Q: What does PBEsol give for AlMoPt2 (space group Pmm2)?
A: The formation energy per atom is -0.54 eV/atom.

Task: estimate the PBE result for CrPtTe4 (space group P2/m) (at 4 GPa).
Answer: N(E) within ~0.2 eV of EF 0.341 states/eV per atom, spin polarisation of the electronic states near the Fermi level 9.11 % and maximum atom-resolved spin moment 3.292 μB

Task: estimate the r2SCAN result for BaSr2Hf3O9 (space group P4/mmm) (remark: doubtful).
Answer: formation energy per atom -3.73 eV/atom

Q: What does HSE06 give for a sheet of TiSSe (on the lattice of SnSSe)?
A: The computed bandgap energy is 1.14 eV.

Task: estimate the GFN1-xTB (tight binding) result for Ti3SeS2 (space group P-6m2) (+1% axial strain along [0001] at fixed cross-section).
Answer: N(E) within ~0.2 eV of EF 2.577 states/eV per atom, total energy per atom referenced to zero strain 1.341 meV atom⁻¹ and stress along the uniaxial loading direction (positive for tension) 1.758 GPa

Q: What does PET-OMat-S (machine-learned potential) give for the ruthenium silicide RuSi2 (space group Fm-3m)?
A: The bulk modulus B0 is 168 GPa.

Q: What does PET-OMat-S (machine-learned potential) give for the titanium molybdenum nitride TiMo2N3 (space group P-6m2) (remark: without LO-TO splitting)?
A: The highest optical phonon frequency at Γ is 571 cm^-1.

Task: estimate the PBEsol result for the lithium aluminum germanide LiAlGe (space group F-43m).
Answer: Poisson's ratio (Hill) 0.169, polycrystalline P-wave velocity 6.228 km s⁻¹, aggregate shear-wave velocity VS 3.929 km s⁻¹ and elastic Debye temperature θD 492.6 K

Task: estimate the RPBE result for Na2LiS3 (space group Amm2) (-1% biaxial strain in the (001) plane).
Answer: electron effective mass m* 0.33 mₑ

Task: estimate the PBEsol result for the nickel mercury fluoride NiHgF3 (space group Pm-3m) (ferromagnetic (110) planes stacked antiferromagnetically).
Answer: maximum atom-resolved spin moment 1.552 μB and energy with respect to the ferromagnetically initialized state -169.7 meV per Ni atom

Q: What does rigid-ion Morse (force field) give for Zr3TiO8 (space group I-42m) (-1.5% biaxial strain in the (001) plane)?
A: The cell volume per atom is 10.9 Å^3/atom.

Task: estimate the revTPSS result for BaVSe3 (space group P63/mmc) (spins ferromagnetic).
Answer: N(E) within ~0.2 eV of EF 0.715 states/eV per atom, spin polarisation of the electronic states near the Fermi level 65.84 % and maximum atom-resolved spin moment 1.198 μB